First-principles data

compound	space group	method	bulk modulus [GPa]
La$_{2}$AgIn$_{3}$	P3m1, #156	r2SCAN	58
LiScCuAl	F-43m	r2SCAN	86
Sr$_{3}$La$_{4}$O$_{9}$	Cc, #9	r2SCAN	99
Ba3Ag2S4	C2/m	r2SCAN+rVV10	51
TaNi6Al	P63/mmc	r2SCAN	227
RbC$_{4}$O$_{3}$N$_{2}$H$_{4}$I	P2$_{1}$/c, #14	r2SCAN	10
CaPtZn	Pnma, #62	r2SCAN	87
Ti$_{3}$InO	Cmcm, #63	r2SCAN	141
ZrAgZn	P4/nmm, #129	r2SCAN	103
GeSi$_{2}$O$_{6}$	C2/c, #15	r2SCAN	139
Ac$_{2}$SnTe	P4/mmm, #123	r2SCAN	48
La$_{3}$BeAlS$_{7}$	P6$_{3}$, #173	r2SCAN	56
SbTe$_{2}$F$_{6}$	P-1, #2	r2SCAN+rVV10	20
Y$_{4}$PtS$_{2}$	R-3m, #166	r2SCAN+rVV10	75
InPS$_{4}$	I-4, #82	r2SCAN+rVV10	26
Cu48GaSn15	Fmm2	r2SCAN	125